Computed values

[HSE06 on r2SCAN geometries] amorphous Ga-Zn oxide (Ga:Zn = 1:2), O atom (neighbours Ga at 1.85 Å (which has 4 O), Ga at 1.90 Å (3 O), Zn at 1.94 Å (5 O); 3.06 Å from the defect) at an O vacancy (charge +1; the missing O was bonded to 1 Ga and 3 Zn; nearest metals Ga at 2.0 Å, Zn at 2.2 Å, Zn at 2.3 Å, Zn at 2.7 Å and Zn at 3.3 Å) (remark: a learned potential made the glass; this form is never the stable one in HSE06): l = 0 component of the spin population in the atom's PAW augmentation sphere = 0.007 electrons, p-orbital spin population in the atom's PAW sphere = 0.045 electrons
[LAK on r2SCAN geometries] a-InGaZnO4 (cooling rate 270 K/ps), In atom (neighbours O at 2.02, 2.04, 2.24, 2.26 and 2.37 Å; nearest metal Ga at 2.91 Å; 2.26 Å from the defect) at an O vacancy (charge +1; the missing O was bonded to 2 In and 2 Zn; nearest metals Zn at 1.9 Å, In at 2.2 Å, In at 2.3 Å, Zn at 2.5 Å and Zn at 3.2 Å) (remark: a learned potential made the glass; this form is never the stable one in HSE06): l = 0 component of the spin population in the atom's PAW augmentation sphere = 0.007 electrons, p-orbital spin population in the atom's PAW sphere = 0.008 electrons, net spin of d character in the atom's projector augmented-wave sphere = 0.007 electrons
[LAK on r2SCAN geometries] amorphous In-Ga-Zn-O (In:Ga:Zn = 1:1:2), O atom (neighbours Ga at 1.91 Å (which has 4 O), Zn at 2.00 Å (4 O), Zn at 2.03 Å (4 O), In at 2.27 Å (4 O); 2.77 Å from the defect) at an O vacancy (charge +1; the missing O was bonded to 1 In and 2 Zn; nearest metals Zn at 2.0 Å, Zn at 2.3 Å, In at 2.3 Å, Ga at 3.3 Å and Ga at 3.5 Å) (remark: a learned potential made the glass; it may ionize in a larger cell; this form is never the stable one in HSE06): l = 0 component of the spin population in the atom's PAW augmentation sphere = 0.011 electrons, p-orbital spin population in the atom's PAW sphere = 0.035 electrons
[HSE06 on r2SCAN geometries] amorphous ternary oxide containing indium and zinc in a mole ratio of 1 to 2, O atom (neighbours Zn at 1.98 Å (which has 4 O), In at 2.11 Å (6 O), In at 2.13 Å (4 O), Zn at 2.26 Å (5 O); 2.56 Å from the defect) at an O vacancy (charge +1; the missing O was bonded to 4 In; nearest metals In at 1.9 Å, In at 2.0 Å, In at 2.5 Å, Zn at 2.9 Å and In at 3.0 Å) (remark: a learned potential made the glass; it may ionize in a larger cell; this form is never the stable one in HSE06): l = 0 component of the spin population in the atom's PAW augmentation sphere = 0.008 electrons, p-orbital spin population in the atom's PAW sphere = 0.058 electrons
[LAK on r2SCAN geometries] amorphous In-Ga-Zn-O (In:Ga:Zn = 1:4:1), In atom (neighbours O at 2.04, 2.08, 2.15, 2.19 and 2.38 Å; nearest metal Ga at 3.11 Å; 4.35 Å from the defect) at an O vacancy (charge +1; the missing O was bonded to 1 In and 2 Ga; nearest metals Ga at 1.8 Å, Ga at 1.9 Å, In at 2.2 Å, Ga at 3.0 Å and Ga at 3.2 Å) (remark: a learned potential made the glass; this form is never the stable one in HSE06): l = 0 component of the spin population in the atom's PAW augmentation sphere = 0.002 electrons, p-orbital spin population in the atom's PAW sphere = 0.000 electrons, net spin of d character in the atom's projector augmented-wave sphere = 0.000 electrons
[LAK on r2SCAN geometries] amorphous In-Ga-Zn-O (In:Ga:Zn = 1:2:1), O atom (neighbours Ga at 1.89 Å (which has 4 O), In at 2.20 Å (5 O), In at 2.24 Å (5 O); 2.34 Å from the defect) at an O vacancy (charge +1; the missing O was bonded to 3 In; nearest metals In at 2.0 Å, In at 2.2 Å, In at 2.8 Å, Ga at 3.3 Å and Ga at 3.9 Å) (remark: a learned potential made the glass; this form is never the stable one in HSE06): l = 0 component of the spin population in the atom's PAW augmentation sphere = 0.008 electrons, p-orbital spin population in the atom's PAW sphere = 0.057 electrons
[LAK on r2SCAN geometries] amorphous In-Ga-Zn-O (In:Ga:Zn = 1:3:2), Ga atom (neighbours O at 1.83, 1.85 and 1.91 Å; H at 1.62 Å; nearest metal Ga at 2.86 Å; 1.62 Å from the defect) at an O vacancy holding one H (charge 0; as H on metal; the missing O was bonded to 1 In and 3 Ga; nearest metals Ga at 1.7 Å, In at 2.2 Å, Ga at 2.3 Å, Ga at 2.4 Å and Ga at 3.0 Å) (remark: a learned potential made the glass; this form is never the stable one in HSE06): l = 0 component of the spin population in the atom's PAW augmentation sphere = 0.011 electrons, p-orbital spin population in the atom's PAW sphere = 0.024 electrons, net spin of d character in the atom's projector augmented-wave sphere = 0.004 electrons
[DFT (r2SCAN)] amorphous ternary oxide containing gallium and zinc in a mole ratio of 1 to 5, O atom (neighbours Ga at 1.79 Å (which has 3 O), Zn at 1.93 Å (4 O), Zn at 2.04 Å (4 O); 2.87 Å from the defect) at an O vacancy (charge +1; the missing O was bonded to 1 Ga and 2 Zn; nearest metals Ga at 1.8 Å, Zn at 1.9 Å, Zn at 2.0 Å, Zn at 3.2 Å and Ga at 3.2 Å) (remark: a learned potential made the glass; this form is never the stable one in HSE06): l = 0 component of the spin population in the atom's PAW augmentation sphere = 0.003 electrons, p-orbital spin population in the atom's PAW sphere = 0.065 electrons
[DFT (r2SCAN)] amorphous In-Ga-Zn-O (In:Ga:Zn = 4:1:1), O atom (neighbours Ga at 1.85 Å (which has 3 O), Zn at 2.04 Å (4 O), Ga at 2.09 Å (5 O), In at 2.21 Å (5 O); 2.8 Å from the defect) at an O vacancy (charge +1; the missing O was bonded to 1 In, 1 Ga and 2 Zn; nearest metals Ga at 1.7 Å, Zn at 2.3 Å, In at 2.4 Å, Zn at 2.5 Å and Zn at 3.3 Å) (remark: a learned potential made the glass; it may ionize in a larger cell; this form is never the stable one in HSE06): l = 0 component of the spin population in the atom's PAW augmentation sphere = 0.005 electrons, p-orbital spin population in the atom's PAW sphere = 0.043 electrons
[DFT (r2SCAN)] amorphous ternary oxide containing indium and gallium in a mole ratio of 1 to 5, O atom (neighbours Ga at 1.90 Å (which has 5 O), Ga at 1.91 Å (4 O), Ga at 1.92 Å (3 O); 3.11 Å from the defect) at an O vacancy (charge +1; the missing O was bonded to 3 Ga; nearest metals Ga at 1.7 Å, Ga at 2.7 Å, Ga at 2.7 Å, Ga at 3.2 Å and Ga at 3.3 Å) (remark: a learned potential made the glass; this form is never the stable one in HSE06): l = 0 component of the spin population in the atom's PAW augmentation sphere = 0.006 electrons, p-orbital spin population in the atom's PAW sphere = 0.041 electrons
[DFT (r2SCAN)] amorphous In-Ga-Zn-O (In:Ga:Zn = 2:3:1), Zn atom (neighbours O at 1.91, 1.97, 2.03, 2.09 and 2.47 Å; nearest metal In at 2.91 Å; 4.85 Å from the defect) at an O vacancy (charge +1; the missing O was bonded to 2 In and 1 Ga; nearest metals In at 1.7 Å, Ga at 1.8 Å, In at 2.5 Å, Ga at 2.9 Å and Zn at 3.0 Å) (remark: a learned potential made the glass; this form is never the stable one in HSE06): l = 0 component of the spin population in the atom's PAW augmentation sphere = 0.003 electrons, p-orbital spin population in the atom's PAW sphere = 0.003 electrons, net spin of d character in the atom's projector augmented-wave sphere = 0.002 electrons
[DFT (r2SCAN)] amorphous In-Ga-Zn-O (In:Ga:Zn = 5:1:6), O atom (neighbours Zn at 2.03 Å (which has 4 O), In at 2.12 Å (6 O), Zn at 2.16 Å (5 O), In at 2.20 Å (5 O); H at 2.27 Å; 2.27 Å from the defect) at interstitial H (charge 0; as H on metal; nearest metals Zn at 1.8 Å, Zn at 1.9 Å, In at 2.1 Å, Zn at 2.1 Å and In at 3.2 Å) (remark: a learned potential made the glass; the structure isn't a minimum in HSE06; this form is never the stable one in HSE06): l = 0 component of the spin population in the atom's PAW augmentation sphere = 0.004 electrons, p-orbital spin population in the atom's PAW sphere = 0.109 electrons
[DFT (r2SCAN)] amorphous ternary oxide containing gallium and zinc in a mole ratio of 1 to 1, O atom (neighbours Ga at 1.83 Å (which has 4 O), Ga at 1.94 Å (4 O), Zn at 2.05 Å (4 O); 2.64 Å from the defect) at an O vacancy (charge +1; the missing O was bonded to 2 Ga and 1 Zn; nearest metals Ga at 1.6 Å, Ga at 1.8 Å, Zn at 2.5 Å, Ga at 3.0 Å and Zn at 3.3 Å) (remark: a learned potential made the glass; this form is never the stable one in HSE06): l = 0 component of the spin population in the atom's PAW augmentation sphere = 0.010 electrons, p-orbital spin population in the atom's PAW sphere = 0.114 electrons
[DFT (r2SCAN)] amorphous ternary oxide containing gallium and zinc in a mole ratio of 2 to 1, O atom (neighbours Ga at 1.81 Å (which has 4 O), Ga at 1.90 Å (4 O), Ga at 2.14 Å (5 O); 2.38 Å from the defect) at an O vacancy (charge +1; the missing O was bonded to 2 Ga and 1 Zn; nearest metals Zn at 1.6 Å, Ga at 1.7 Å, Ga at 3.1 Å, Ga at 3.3 Å and Ga at 3.3 Å) (remark: a learned potential made the glass; this form is never the stable one in HSE06): l = 0 component of the spin population in the atom's PAW augmentation sphere = 0.006 electrons, p-orbital spin population in the atom's PAW sphere = 0.066 electrons
[HSE06 on r2SCAN geometries] amorphous Ga2O3, Ga atom (neighbours O at 1.80, 1.82, 1.85 and 1.92 Å; nearest metal Ga at 2.93 Å; 2.25 Å from the defect) at an O vacancy holding one H (charge 0; as H on metal; the missing O was bonded to 3 Ga; nearest metals Ga at 1.1 Å, Ga at 1.8 Å, Ga at 3.0 Å, Ga at 3.5 Å and Ga at 3.7 Å) (remark: a learned potential made the glass; this form is never the stable one in HSE06): l = 0 component of the spin population in the atom's PAW augmentation sphere = -0.001 electrons, p-orbital spin population in the atom's PAW sphere = -0.001 electrons, net spin of d character in the atom's projector augmented-wave sphere = 0.003 electrons
[DFT (r2SCAN)] amorphous ternary oxide containing gallium and zinc in a mole ratio of 5 to 1, Ga atom (neighbours O at 1.86, 1.91 and 1.91 Å; H at 1.95 Å; nearest metal Ga at 2.96 Å; 1.69 Å from the defect) with the most spin in its sphere at an O vacancy holding one H (charge 0; as H on metal; the missing O was bonded to 3 Ga; nearest metals Ga at 1.7 Å, Ga at 2.2 Å, Ga at 2.3 Å, Zn at 3.2 Å and Ga at 3.5 Å) (remark: a learned potential made the glass; this form is never the stable one in HSE06): l = 0 component of the spin population in the atom's PAW augmentation sphere = 0.137 electrons, p-orbital spin population in the atom's PAW sphere = 0.095 electrons, net spin of d character in the atom's projector augmented-wave sphere = 0.004 electrons
[DFT (r2SCAN)] amorphous In-Ga-Zn-O (In:Ga:Zn = 3:1:1), In atom (neighbours O at 2.08, 2.12, 2.22 and 2.33 Å; nearest metal Zn at 3.25 Å; 2.24 Å from the defect) with the most spin in its sphere at an O vacancy (charge +1; the missing O was bonded to 4 In; nearest metals In at 2.2 Å, In at 2.2 Å, In at 2.3 Å, In at 2.3 Å and Ga at 3.8 Å) (remark: a learned potential made the glass; it may ionize in a larger cell; this form is never the stable one in HSE06): l = 0 component of the spin population in the atom's PAW augmentation sphere = 0.126 electrons, p-orbital spin population in the atom's PAW sphere = 0.090 electrons, net spin of d character in the atom's projector augmented-wave sphere = 0.001 electrons
[LAK on r2SCAN geometries] amorphous In-Ga-Zn-O (In:Ga:Zn = 5:1:3), O atom (neighbours Ga at 1.86 Å (which has 5 O), Zn at 2.01 Å (4 O), In at 2.19 Å (6 O), In at 2.52 Å (6 O); 2.33 Å from the defect) at interstitial H (charge 0; as H on metal; nearest metals Zn at 1.8 Å, In at 2.0 Å, In at 2.7 Å, Zn at 2.9 Å and Zn at 3.6 Å) (remark: a learned potential made the glass; the structure isn't a minimum in HSE06; this form is never the stable one in HSE06): l = 0 component of the spin population in the atom's PAW augmentation sphere = 0.004 electrons, p-orbital spin population in the atom's PAW sphere = 0.089 electrons
[DFT (r2SCAN)] amorphous ternary oxide containing indium and zinc in a mole ratio of 2 to 1, O atom (neighbours Zn at 1.94 Å (which has 4 O), In at 2.14 Å (6 O), In at 2.23 Å (6 O), In at 2.38 Å (4 O); 2.79 Å from the defect) at an O vacancy (charge +1; the missing O was bonded to 3 In; nearest metals In at 1.8 Å, In at 2.3 Å, In at 3.4 Å, In at 3.6 Å and In at 3.7 Å) (remark: a learned potential made the glass; it may ionize in a larger cell; this form is never the stable one in HSE06): l = 0 component of the spin population in the atom's PAW augmentation sphere = 0.007 electrons, p-orbital spin population in the atom's PAW sphere = 0.045 electrons